{"formula": "Hf2(CN2)N2", "sg": "P-3m1", "xc": "DFT-HSE06", "calculated least direct gap [eV]": 3.87}